Simulation summary

crystal  symmetry  system  method  result  experiment
Zn6HgCdS8  P3m1  -  DFT-PBEsol  lattice parameter a 3.857 Å; lattice parameter c 25.59 Å  -
CaZn3O4  R3m  F substituting for O (site 2 of 4), 25% F  DFT (r2SCAN)  lattice parameter a 3.405 Å; lattice parameter c 33.52 Å; mean dopant-site bond length (CN = 4) 2.167 Å; relative change in volume per atom 7.328 %  -
Co  Fm-3m  -  DFT-PBEsol  lattice parameter a 3.465 Å; ρ 9.410 g/cc; average nearest-neighbor distance 2.450 Å; minimum interatomic distance 2.450 Å  a = 3.552 Å (fcc, 298 K, metastable phase), density = 8.8 g/cm³ (fcc, 298 K)
CSi3  R3m  In_Si (next to 3 C), 1 in 21  DFT-PBE  lattice parameter a 3.450 Å; lattice parameter c 17.80 Å; mean dopant-site bond length (CN = 3) 2.347 Å; relative change in volume per atom 3.265 %  -